Calculated properties

We ran r²SCAN+rVV10 on the reaction O-Sb(NMe2)2* + H → O-Sb(NMe2)(NMeCH2)* + H2 (hydrogen abstraction by a radical; following O-H* + Sb(NMe2)3 → O-Sb(NMe2)2* + HNMe2; the grafted Sb is bonded to one O of the surface) on α-cristobalite SiO2(101) with 4.9 single silanols per nm² (1.63 nm² cell) and found that its Bader charge of the reacting C atom at the transition state is 0.36 e.
We ran r²SCAN with HSE06 band edges on the cobalt interstitial (Co_i) in Ga1 In1 O4 Zn1 [R3m] (each chemical potential set to the energy per atom of the pure element) (remark: a lower state may be missing; not checked against measurements) and found that its formation energy with Fermi level in mid gap is 0.67 eV and its most stable charge with Fermi level in mid gap is 2 e.
We ran HSE06 ΔSCF on r²SCAN+rVV10 geometries on a Cl atom (bonded to Ga of the surface) of reacted Cl2 (split into Cl (on N) and Cl (on Ga)) on bare GaN (10-10) substrate (areal coverage of 1.01 per square nanometer) (remark: its lab check passed, but had no case like this; other products may be lower) and found that its core-level Cl 2p3/2 binding energy (from the vacuum level of the adsorbate-free surface, calibrated to one measured line) is 203.35 eV.
When iron substituting for yttrium (Fe_Y) in C-type Y2O3 (charge -1, spin 2, on the Y site with 6 O at a mean 2.28 Å, about Ci symmetry, nucleus: O with 3 Y at 2.22 to 2.28 Å and 1 Fe at 2.30 Å, 2.3 Å from the atom with the most spin, mean of 4 alike) is calculated with DD-PBE0 on HSE06 geometries, the isotropic ¹⁷O hyperfine coupling a is -6.56 MHz, the axial ¹⁷O hyperfine coupling b (A∥ = a + 2b) is -1.40 MHz, the quadrupole coupling eQVzz/h of ¹⁷O is -1.84 MHz and the net spin on the atom (in its Voronoi cell) is 0.032 electrons.
We ran ωB97X-D3(BJ) on the gas-phase protolysis ScCp2Cl + HBr → ScCp2Br + HCl and found that its Sc-Cl distance (reacting bond in the first reactant) is 2.37 Å, its Sc-Cl Mayer bond order (reacting bond in the first reactant) is 1.00, its Hirshfeld charge on the Sc in the first reactant is 0.44 e, its H-Br distance (reacting bond in the second reactant) is 1.42 Å and its H-Br Mayer bond order (reacting bond in the second reactant) is 0.99.
We ran rev-vdW-DF2 on r²SCAN+rVV10 geometries on one H2O molecule in Y2Si2O7 glass (remark: not checked against measurements; a learned potential made the glass; for the intact gas, which may also react with the glass; in some cells the gas reacts beyond the saddle, or a lower path may be missing, or what the saddle joins is unconfirmed, or the barrier is only a lower bound for its path, or one of the path's saddles is unconfirmed, so the barrier may be too low, or the top is approximate, as no saddle converged) and found that its barrier to permeation (highest point of the easiest path through the glass, relative to the free gas, median over 5 cells) is 1.36 eV and its barrier to diffusion (highest point of the easiest path through the glass, relative to the lowest site, median over 5 cells) is 2.31 eV.
When an O atom (bonded to 1 Ga and 3 Zn; 2.58 Å from the defect) at interstitial H (charge -1; as H on metal; nearest metals Zn at 1.7 Å, Zn at 1.7 Å, Ga at 2.6 Å, Ga at 3.0 Å and Zn at 3.6 Å) in amorphous indium gallium zinc oxide with an atomic ratio of In:Ga:Zn = 1:3:2 is calculated with r2SCAN (remark: such values missed their lab check; a learned potential made the glass; usually not the lowest form at this charge), the quadrupole coupling C_Q of ¹⁷O is 2.50 MHz and the field-gradient asymmetry η is 0.86.
We ran ωB97M-V/C-PCM//B3LYP-D4 on the aqueous cleavage of the Si-O bond of Si(OH)2F-OSiH3 (a cluster model of SiO2) by F⁻ (1 further explicit water, etchant at 1 mol/L, associative path) (remark: this method missed its lab check; with so few waters the barrier may be far off) and found that its Gibbs energy barrier at 25 °C (largest rise from the reactants or any minimum reached first) is 58.0 kJ/mol and its log10 of the Eyring rate per bond in s⁻¹ (25 °C, 1 mol/L of etchant) is 2.6.
When a single interstitial Ir atom in a-HfAl2O5 (total charge +2, E_F halfway between the band edges, sample mean over cells with the metal at each cell's lowest-energy site) is calculated with PBEsol on r²SCAN geometries (remark: not checked against measurements; a learned potential made the glass; the glass settled further in some cells), the solution energy (against bulk Ir) is 3.51 eV and the solution energy (against a free Ir atom) is -4.86 eV.
We ran HSE06 on the silicon–beryllium complex (Si_Al–Be_Al) in wurtzite AlN [P6_3mc] (charge +1, spin 1/2, about Cs symmetry, nucleus: Al with 4 N at 1.89 to 1.90 Å, 2.84 Å from the atom with the most spin) (remark: the isotropic part lacks core polarization) and found that its principal ²⁷Al hyperfine value (smallest in size) is 6.19 MHz, its principal ²⁷Al hyperfine value (middle in size) is 6.20 MHz and its principal ²⁷Al hyperfine value (largest in size) is 7.41 MHz.
We ran PW6B95-D3(BJ)//ωB97X-D3(BJ) on the gas-phase protolysis Hf(CH3O)I3 + CH3OH → Hf(CH3O)2I2 + HI (remark: the same calculation in ωB97M-V missed its lab check on transition metals' reaction enthalpies) and found that its reaction enthalpy at 298 K is -4.8 kJ/mol.
When vacancy-mediated migration of silver in N2 Ta1 Ti1 [I4_1/amd] (ordered compound, not a random alloy, X_N–V_N pair (X = migrating atom)) is calculated with r2SCAN, the Bader charge of Ag (in the lowest state) is -0.81 e, the magnetic moment of Ag (in the lowest state) is 0 μB, the relaxation volume (in the lowest state) is 12.7 Å³, the shortest Ag-Ti distance (in the lowest state) is 2.36 Å, the shortest Ag-Ta distance (in the lowest state) is 2.48 Å and the shortest Ag-N distance (in the lowest state) is 2.86 Å.
We ran ωB97M-V/C-PCM//B3LYP-D4 on the aqueous oxidation of the Si-Si bond of SiH(SiH3)2-SiH3 (a cluster model of silicon) by H2O2 with HCl (3 further explicit waters, etchant at 1 mol/L, its parts already together, one-step oxidation) (remark: this method missed its lab check; the change with temperature is unreliable; another saddle is lower in this method) and found that its log10 of the Eyring rate per bond in s⁻¹ (80 °C, 1 mol/L of preassociated etchant) is -11.5.
We ran rev-vdW-DF2 on the NiCl2 adsorbate on the NiSi(111) slab with mixed Ni–Si termination and a pre-existing Ni adlayer of 7.8 atoms/nm² (simulation cell of 1.16 nm² in the surface plane) (remark: this method missed its lab check on clean surfaces; it may split as it lands) and found that its adsorption energy (negative if bound) is -4.47 eV.
We ran r²SCAN on r²SCAN+rVV10 geometries on an S atom (in C2H5S; bonded to C, and to 2 Zr of the surface) of reacted EtSH (split into C2H5S (on Zr) and H (on O)) on bare monoclinic ZrO2(001) (coverage 0.93 per nm²) (remark: the surface is metastable, as it has a lower form; other products may be lower) and found that its Bader charge of S (ground state) is -0.64 e, its Bader charge of S (with the core hole, counting its charge) is -0.38 e and its adsorbate's gain of Bader electrons with the core hole (which overstates the charge transfer) is 0.34.
We ran LDA on V,N-codoped polar orthorhombic HfO2 (Pca2₁) with V on 12.5% of cation sites and N on 6.25% of anion sites (stress-free, Hf28V4O60N4 SQS supercell, one configuration) and found that its mean static permittivity (at fixed strain) is 28.4, its static permittivity along the long axis a (at fixed strain) is 20.8, its static permittivity along b (at fixed strain) is 31.9 and its static permittivity along the polar axis c (at fixed strain) is 32.5.
We ran ωB97M-V//ωB97X-D3(BJ) on gaseous MoCl5(SMe) (name: pentachloro(methanethiolato)molybdenum) (remark: spin-contaminated) and found that its change in the anion's energy on relaxing from the neutral's geometry is -0.61 eV.
When SnH2(CH3)2 + H2 → SnH3(CH3) + CH4 (gas-phase protonolysis) is calculated with transition-state theory with Eckart tunneling on PBE0-D3(BJ)//ωB97X-D3(BJ) (remark: the same calculation in ωB97M-V missed its lab check on rates), the log10 of the rate constant in cm³ molecule⁻¹ s⁻¹ (100 °C, high-pressure limit) is -46.3, the log10 of the rate constant in cm³ molecule⁻¹ s⁻¹ (200 °C, high-pressure limit) is -40.0, the log10 of the rate constant in cm³ molecule⁻¹ s⁻¹ (300 °C, high-pressure limit) is -35.3 and the log10 of the rate constant in cm³ molecule⁻¹ s⁻¹ (400 °C, high-pressure limit) is -31.8.
We ran HSE06 on interstitial Si near the interface of SiO2 on Si3N4 (1.8 Å into the amorphous SiO2 from interface 1, bonded to 1 N + 2 O + 1 Si at charge +2, bonded to 2 O + 2 Si at charge 0) (remark: one site in one model; includes a wider rearrangement of the stack; the defect moves or rebonds away from this site; not converged with the cell's size; this method missed its lab check) and found that its effective correlation energy U (charge +1) is -0.62 eV.
We ran ωB97M-V/C-PCM//B3LYP-D4 on Ga-O bond breaking by aqueous HF/H3O⁺ etchant in the Ga(OH)2(H2O)-OSi(OH)3 cluster model of Ga silicate (with 3 extra waters treated explicitly, 1 mol L⁻¹ preassembled etchant, metal first coordinates the incoming group) (remark: this method missed its lab check; includes the metal's uptake of water; the metal may hold too few waters; forms with a further bridge, which can be much lower, were left out) and found that its Gibbs energy of the product complex relative to the separated reactants (25 °C) is -51.8 kJ/mol.
We ran ωB97M-V//ωB97X-D3(BJ) on an intermediate in the gas-phase protonolysis reaction W(NH2)3Cl2 + NH3 → W(NH2)4Cl + HCl (doublet, whose only reacting bonds are the old H-N and the new W-N, off the path) (remark: not checked against measurements; strong spin-orbit coupling is left out) and found that its enthalpy at 298 K relative to the separated reactants is 3.6 kJ/mol.
We ran r2SCAN on a Zn atom (neighbours O at 1.86, 1.94, 2.19 and 2.26 Å; nearest metal Zn at 2.84 Å; 2.59 Å from the defect) at interstitial H (charge +1; as a hydroxyl; nearest metals Zn at 2.5 Å, Ga at 2.5 Å, Zn at 2.5 Å, Zn at 2.6 Å and Zn at 2.7 Å) in a-GaZnO (Ga:Zn = 1:5) (remark: such values missed their lab check; a learned potential made the glass) and found that its quadrupole coupling C_Q of ⁶⁷Zn is -38.6 MHz and its field-gradient asymmetry η is 0.85.
When a freestanding (001)-oriented monoclinic Hf0.5Zr0.5O2 (P21/c) thin film with a thickness of 6 cation layers (Hf/Zr alternating planes, 2×1 cell, bare surfaces, 2 Dy_Hf and 1 V_O per 53 Å² cell, dopants in the surface cation layer of the face whose vacuum level was lower before doping) is calculated with r²SCAN on r²SCAN+rVV10 geometries (remark: the same calculation in r2SCAN+rVV10 missed its lab check), the segregation energy from the film's middle (negative if favorable) is -0.691 eV per Dy.
When the vacancy–tungsten complex (Vac_Si–W_i) in Ni1 Si2 [Fm-3m] (in a hole beside the vacant site) is calculated with RPBE (remark: not checked against measurements; the real crystal may never be dilute in its defects), the formation energy relative to that of W on Si's site is -0.74 eV, the formation energy relative to that of W's most stable site (extreme Ni-rich limit, where a native defect costs no energy) is 0.00 eV, the formation energy relative to that of W's most stable site (extreme Si-rich limit, where a native defect costs no energy) is 1.53 eV and the formation energy relative to that of W's most stable site (chemical potentials midway between their two extremes) is 0.55 eV.